The band of the Si-O stretch of O bonded to Ir and Si (one mode per cell) at the reacting site after the step O-H* + Ir(MeCp)(chd) → O-Ir(chd)* + MeCpH (chd = 1,3-cyclohexadiene) on Q³ α-cristobalite SiO2(101) surface (4.9 SiOH nm⁻²) (1.6 nm² cell) was studied in rev-vdW-DF2 (remark: not checked against measurements; the product may have lower forms), where its IR intensity per cell with the field normal to the surface equals 280 km/mol.
Within HSE06 on r2SCAN geometries, a Ga atom (bonded to 4 O; 3.65 Å from the defect) at an O vacancy (charge +2; the missing O was bonded to 2 Ga and 1 Zn; nearest metals Ga at 2.3 Å, Zn at 2.3 Å, Ga at 2.4 Å, Ga at 3.1 Å and Ga at 3.4 Å) in gallium zinc oxide (amorphous, 2 Ga per 1 Zn) (remark: such values missed their lab check; a learned potential made the glass) is found to have a gallium-71 quadrupolar coupling C_Q of 21.5 MHz.
Within PBEsol on r2SCAN geometries, La diffusion by exchange with a vacancy in platinum dialuminide [Fm-3m] (on Al's site, paired with a vacancy of Al, rich limits set by the pure elements or spontaneous vacancies, ignoring other compounds) (remark: the same calculation in r2SCAN missed its lab check; may not be converged with the cell's size; diffusion in real samples may be far faster) is found to have an activation energy for diffusion including vacancy formation in the platinum-rich limit of 1.13 eV and an activation energy for diffusion including vacancy formation in the aluminum-rich limit of 2.43 eV.
Within r2SCAN+rVV10 with HSE06 band edges, Sc replacing Ge in cristobalite-like germanium(IV) selenide [I-42d] (in the growth that favours it most, with chemical potentials relative to the elements of -4.95 eV for Sc and -0.9 eV for Ge) (remark: not checked against measurements) is found to have an energy of formation for net charge +1 with the electron chemical potential at the VBM of 1.61 eV, an energy of formation for net charge -1 with the electron chemical potential at the VBM of 2.49 eV and a formation energy (EF = Eg/2) of 1.30 eV.
Within optB88-vdW//rev-vdW-DF2, SiH3SiH2SiH2 on the Ni-terminated (100) surface of δ-Ni2Si (axes b < a < c) bearing 5.7 CO species per nm² (1.05 nm² cell) (remark: the same calculation in rev-vdW-DF2 missed its lab check on clean surfaces; the layer rearranges into a higher form than its reference, and a lower one may exist; an adsorbate has partly split) is found to have an adsorption energy penalty vs. the clean surface (positive = weaker binding) of 1.84 eV.
Within HSE06 (relaxed in HSE06), O_i in low-density a-InGaZnO4 (ρ = 4.75 g/cm³) (at a site where it rests at charge 0 as a peroxide ion, with O bonded to Ga at 1.91 Å, In at 2.21 Å, and O bonded to Zn at 2.06 Å, In at 2.22 Å, Fermi level at the conduction band minimum, against ½O2) (remark: a learned potential made the glass; not checked against measurements, and a related check on crystals missed; one site in one model; a lower form exists) is found to have a defect formation energy, q = 0 of 0.82 eV.
Mn diffusion in fcc Ir (bulk) was studied in RPBE (remark: the same calculation in r2SCAN missed its lab check), where its Arrhenius activation energy for diffusion, including any point-defect formation term equals 3.98 eV.
Within TASK on r2SCAN geometries, InSb:Se (F-43m, N_Se = 2.3×10²⁰ cm⁻³, 1.56% of Sb sites) (periodic array of neutral dopants, at the undoped r2SCAN+rVV10 lattice, no spin-orbit coupling) (remark: the same calculation in HSE06 missed its lab check) is found to have a theoretical bandgap shift of the undoped host with the same number of added electrons and a uniform compensating background of -0.005 eV.